The (110) face of Zr₄CN₃ in P4/mmm, #123 (film 11.5 angstroms in thickness) was studied in r²SCAN, where its ⟨dNN⟩ equals 2.246 angstrom, its film thickness measured between the outermost atomic centers equals 9.413 angstrom and its minimum nearest-neighbour distance equals 2.168 angstrom.
The (110) face of IrNbTaTi in F4̄3m, #216 (film 11.2 angstroms in thickness) was studied in r²SCAN, where its ⟨dNN⟩ equals 2.687 angstrom, its film thickness measured between the outermost atomic centers equals 9.332 angstrom and its minimum nearest-neighbour distance equals 2.617 angstrom.
The (100) face of Sn₃ScMg₂ in Cmmm, #65 (film 6.7 angstroms in thickness) was studied in r²SCAN, where its ⟨dNN⟩ equals 3.122 angstrom, its film thickness measured between the outermost atomic centers equals 4.762 angstrom and its minimum nearest-neighbour distance equals 2.975 angstrom.
Within r2SCAN+D3(BJ), a free-standing 2D crystal of LaI₃ in Cmcm, #63 (thickness of 3 layers) is found to have a ⟨dNN⟩ of 3.248 angstrom, a height difference Δz between the highest and lowest atoms of 18.94 angstrom and an average spacing between adjacent layers of 7.063 angstrom.
Within r²SCAN, the (110) face of SnZnRhRu in F4̄3m, #216 (film 6.5 angstroms in thickness) is found to have a ⟨dNN⟩ of 2.632 angstrom, a film thickness measured between the outermost atomic centers of 4.652 angstrom and a minimum nearest-neighbour distance of 2.587 angstrom.
Within HSE, the (110) surface of Fr5Br2I3 in C2/m (5.1 Å film) is found to have a ⟨dNN⟩ of 3.646 angstrom, a film thickness measured between the outermost atomic centers of 3.438 angstrom and a minimum nearest-neighbour distance of 3.519 angstrom.
Within r²SCAN, the (100) face of VO₂ in P1̄, #2 (film 9.2 angstroms in thickness) is found to have a ⟨dNN⟩ of 1.741 angstrom, a film thickness measured between the outermost atomic centers of 6.620 angstrom and a minimum nearest-neighbour distance of 1.679 angstrom.
Within r²SCAN, the (001) surface of PtSbAs in P21/c (12.5 Å film) is found to have a ⟨dNN⟩ of 2.509 angstrom, a film thickness measured between the outermost atomic centers of 10.64 angstrom and a minimum nearest-neighbour distance of 2.414 angstrom.
The (100) surface of Nb2CuSi2 in Immm (7.3 Å film) was studied in r²SCAN, where its ⟨dNN⟩ equals 2.437 angstrom, its film thickness measured between the outermost atomic centers equals 5.715 angstrom and its minimum nearest-neighbour distance equals 2.282 angstrom.
Within r²SCAN, the (112̄0) face of Zr₄C₂SbS in P6̄m2, #187 (film 6.8 angstroms in thickness) is found to have a ⟨dNN⟩ of 2.356 angstrom, a film thickness measured between the outermost atomic centers of 5.793 angstrom and a minimum nearest-neighbour distance of 2.188 angstrom.
Within r²SCAN, the (100) face of InCuAg₂Se₄ in I4̄2m, #121 (film 7.1 angstroms in thickness) is found to have a ⟨dNN⟩ of 2.445 angstrom, a film thickness measured between the outermost atomic centers of 6.222 angstrom and a minimum nearest-neighbour distance of 2.364 angstrom.
Within GGA-PBEsol, the (101̄0) face of Sc₂GeSe in R3̄m, #166 (film 6.6 angstroms in thickness) is found to have a ⟨dNN⟩ of 2.629 angstrom, a film thickness measured between the outermost atomic centers of 6.895 angstrom and a minimum nearest-neighbour distance of 2.532 angstrom.
Within HSE06+D3, a free-standing 2D crystal of ordered Hf₀.₂Zr₀.₈Se₂ in C2/m, #12 (layer count 1) is found to have a ⟨dNN⟩ of 2.678 angstrom, a height difference Δz between the highest and lowest atoms of 3.145 angstrom, a length of lattice vector a of 3.778 angstrom and a b-axis lattice constant of 32.67 angstrom.
A free-standing 2D crystal of InAt₃ in C2/m, #12 (layer count 1) was studied in HSE06+D3, where its ⟨dNN⟩ equals 3.018 angstrom, its height difference Δz between the highest and lowest atoms equals 3.519 angstrom and its length of lattice vector a equals 7.519 angstrom.
Within HSE, the (110) face of LiCN in Pnma, #62 (film 10.1 angstroms in thickness) is found to have a ⟨dNN⟩ of 1.448 angstrom, a film thickness measured between the outermost atomic centers of 9.316 angstrom and a minimum nearest-neighbour distance of 1.160 angstrom.
Within r²SCAN, the (110) face of SnAuSb₂ in I4̄2d, #122 (film 4.5 angstroms in thickness) is found to have a ⟨dNN⟩ of 2.671 angstrom, a film thickness measured between the outermost atomic centers of 2.984 angstrom and a minimum nearest-neighbour distance of 2.619 angstrom.